Crystal	System	Theory	Remark	Result
clean monoclinic HfO₂(001) slab	C atom (in C2H6N; bonded to 3 H and N; one of 2 alike) of reacted SiH(NMe2)3 (split into C4H13N2Si (on Hf and O) and C2H6N (on Hf)), coverage 0.95 × 10¹⁴ cm⁻²	PBEsol ΔSCF on r2SCAN+rVV10 geometries	its lab check passed, but had no case like this; the surface is metastable, as it has a lower form; other products may be lower	binding energy E_b of the carbon 1s level with respect to the vacuum level of the surface without adsorbates (calibrated to one measured line) 290.61 eV
bare Mo(110)	C atom (in C14H20HfO; bonded to 2 C and Hf, and to Mo of the surface) of reacted Hf(MeCp)2Me(OMe) (rearranged), coverage 0.65 per nm²	r2SCAN ΔSCF on r2SCAN+rVV10 geometries	its lab check passed, but had no case like this; other products may be lower	C 1s core-level binding energy relative to E_F (calibrated against one experimental peak) 283.19 eV
silanol-terminated SiO₂ (α-cristobalite, (101) face) with 4.9 single ≡Si–OH sites per nm²	C atom (in a molecule with no bond to the surface; bonded to 3 H and N; one of 2 alike) of intact adsorbed Me2NNH2, coverage 0.61 × 10¹⁴ cm⁻²	PBEsol ΔSCF on r2SCAN+rVV10 geometries	its lab check passed, but had no case like this	binding energy E_b of the carbon 1s level with respect to the vacuum level of the surface without adsorbates (calibrated to one measured line) 291.90 eV
(1̄11) face of monoclinic-phase ZrO₂ hydroxylated to 2.3 terminal and 2.3 bridging OH nm⁻² with 2.3 coadsorbed H₂O nm⁻²	C atom (in C9H24HfN3; bonded to 3 H and C; one of 3 alike) of the adsorbed product of the step O-H* + Hf(NEtMe)4 → O-Hf(NEtMe)3* + HNEtMe, coverage 0.75 × 10¹⁴ cm⁻²	r2SCAN ΔSCF on r2SCAN+rVV10 geometries	its lab check passed, but had no case like this; the product may have lower forms	binding energy E_b of the carbon 1s level with respect to the vacuum level of the surface without adsorbates (calibrated to one measured line) 289.50 eV